Computed values

AM05 gives FrCs4HBr4 (space group I4/m) (remark: doubtful) a direction-averaged hole mass mh (harmonic mean) of 2.603 m_e.
PBEsol gives hexagonal LuFrO2 (space group P63/mmc, No. 194) a direction-averaged hole mass mh (harmonic mean) of 0.783 m_e, a Voigt–Reuss–Hill shear modulus of 46.48 GPa, a polycrystalline Young's modulus (Hill) of 119.3 GPa, an elastic stiffness c11 of 204.2 GPa and an elastic stiffness c12 of 59.23 GPa.
mBEEF gives cubic AlIrRuHf (space group F-43m, No. 216) (remark: doubtful: the gap is so narrow that the bands may be inverted) a direction-averaged hole mass mh (harmonic mean) of 0.099 m_e.
r²SCAN+D3(BJ) predicts that monoclinic TaRbOBr4 (space group C2, No. 5) (remark: doubtful) has a direction-averaged hole mass mh (harmonic mean) of 1.644 m_e.
rVV10 gives In2Se2BrI (space group Cm) (remark: doubtful: it relaxed to a cell whose proportions differ from the given one's by over 8%) a direction-averaged hole mass mh (harmonic mean) of 0.395 m_e, a Voigt–Reuss–Hill shear modulus of 7.16 GPa, a polycrystalline Young's modulus (Hill) of 19.15 GPa and a Poisson's ratio from the Hill-averaged bulk and shear moduli of 0.337.
BLYP gives tetragonal gallium niobate (space group I-4, No. 82) (remark: doubtful) a direction-averaged hole mass mh (harmonic mean) of 4.325 m_e.
MVS gives orthorhombic GaAlBaSe4 (space group Ama2, No. 40) a direction-averaged hole mass mh (harmonic mean) of 0.780 m_e.
LDA predicts that trigonal Sr2BaSb2 (space group P-3m1, No. 164) (remark: doubtful: the gap is so narrow that the bands may be inverted) has a direction-averaged hole mass mh (harmonic mean) of 0.224 m_e.
LDA predicts that ZnC2N2S2 (space group C2/m) has a direction-averaged hole mass mh (harmonic mean) of 0.841 m_e, a Voigt–Reuss–Hill shear modulus of 13.56 GPa, a polycrystalline Young's modulus (Hill) of 34.96 GPa and a Poisson's ratio from the Hill-averaged bulk and shear moduli of 0.289.
PBEsol gives Ag3SeF (space group R3) a direction-averaged hole mass mh (harmonic mean) of 0.681 m_e, a Voigt–Reuss–Hill shear modulus of 13.26 GPa, a polycrystalline Young's modulus (Hill) of 36.58 GPa, an elastic stiffness c11 of 85.70 GPa and an elastic stiffness c12 of 58.54 GPa.
r2SCAN predicts that tetragonal TiSi4C5 (space group I-4, No. 82) (remark: doubtful) has a direction-averaged hole mass mh (harmonic mean) of 1.187 m_e.
PBEsol gives monoclinic In2ScCu3O6 (space group C2/m, No. 12) (remark: doubtful: it relaxed to a cell whose proportions differ from the given one's by over 8%) a direction-averaged hole mass mh (harmonic mean) of 2.798 m_e, a Voigt–Reuss–Hill shear modulus of 37.11 GPa, a polycrystalline Young's modulus (Hill) of 102.1 GPa, an ω_max(Γ) of the simulation cell of 664.7 cm⁻¹, a mixing energy relative to CuInO2 and CuScO2 in the R-3m structure of 22.28 meV per atom and a Poisson's ratio from the Hill-averaged bulk and shear moduli of 0.376.
TASK gives orthorhombic titanium orthosilicate (space group C2221, No. 20) (remark: doubtful) a direction-averaged hole mass mh (harmonic mean) of 1.698 m_e.
r2SCAN gives orthorhombic Cd7S4Te2Se (space group Imm2, No. 44) a direction-averaged hole mass mh (harmonic mean) of 0.399 m_e, an ω_max(Γ) of the simulation cell of 284.0 cm⁻¹ and a mixing energy relative to Cd7S4Se3 and Cd7S4Te3 in the Imm2 structure of 0.426 meV per atom.
optPBE-vdW predicts that HfV2O4 (space group Imma) has a direction-averaged hole mass mh (harmonic mean) of 0.899 m_e and a largest local magnetic moment (spin contribution) of 2.114 μB.
PBEsol gives cubic CaRaBaSeO6 (space group F-43m, No. 216) (remark: doubtful) a direction-averaged hole mass mh (harmonic mean) of 1.841 m_e.